Computed values

Compound, Space group, Theory, Excess of the least direct gap over the band gap by DD-r2SCANH [eV]
Bi2SiO5, Cmc21, DD-r2SCANH with spin-orbit coupling, 0.11
Ag2 Cu1 Ta1 Te4, P-42m, DD-r2SCANH with spin-orbit coupling, 0.51
t-lanthanum vanadate, -, DD-r2SCANH with spin-orbit coupling, 0.04
orthorhombic Y₂TiO₅, -, DD-r2SCANH with spin-orbit coupling, 0.14
AgAuAl2O4, P-6m2, DD-r2SCANH with spin-orbit coupling, 1.23
half-Heusler ZrRuTe, -, DD-r2SCANH with spin-orbit coupling, 0.00
Ba1 F5 Y1, C2/c, DD-r2SCANH with spin-orbit coupling, 0.00
Hg1 Mg2 Se4 Zn1, I-42m, DD-r2SCANH with spin-orbit coupling, 0.00
Ba3 P3 Sn1, P2₁/c, DD-r2SCANH with spin-orbit coupling, 0.03
niobium dioxide, P2₁/c, DD-r2SCANH with spin-orbit coupling, 0.41
hexagonal perovskite Ba₃MgSb₂O₉, -, DD-r2SCANH with spin-orbit coupling, 0.00
ScRhTe, F-43m, DD-r2SCANH with spin-orbit coupling, 0.00
K4 O5 U1, P-1, DD-r2SCANH with spin-orbit coupling, 0.03
Ca2 O8 Sn3, C2/m, DD-r2SCANH with spin-orbit coupling, 0.28
Sb4 Se3 Te3, Pmc2₁, DD-r2SCANH with spin-orbit coupling, 0.06
In3 S6 Sc1, I4₁/amd, DD-r2SCANH with spin-orbit coupling, 0.07
HgCd3S4, P-43m, DD-r2SCANH with spin-orbit coupling, 0.00
KInO2, R-3m, DD-r2SCANH with spin-orbit coupling, 0.15
chalcopyrite GaAlP₂, -, DD-r2SCANH with spin-orbit coupling, 0.00
barium dititanate, C2, DD-r2SCANH with spin-orbit coupling, 0.52
AlSiCN, P3m1, DD-r2SCANH, 1.01
Ga2 O7 Si2, P-1, DD-r2SCANH with spin-orbit coupling, 0.24
indium germanate, Fd-3m, DD-r2SCANH with spin-orbit coupling, 0.00
Rb2Mo3O10, C2/c, DD-r2SCANH with spin-orbit coupling, 0.05
Al1 Ga3 P4, I-42m, DD-r2SCANH with spin-orbit coupling, 0.03
Mg1 O6 Ti2 Zn1, R3, DD-r2SCANH with spin-orbit coupling, 0.06
Mg1 S3 Zn2, Cc, DD-r2SCANH with spin-orbit coupling, 0.00
Zn3Al2Te6, R3, DD-r2SCANH with spin-orbit coupling, 0.11
K1 O6 Ta1 W1, Ima2, DD-r2SCANH with spin-orbit coupling, 0.20
Al1 N2 Y1, Pna2₁, DD-r2SCANH with spin-orbit coupling, 0.08
Ba2 O8 Sn3, C2/m, DD-r2SCANH with spin-orbit coupling, 0.53
ilmenite-type cadmium metagermanate, -, DD-r2SCANH with spin-orbit coupling, 0.15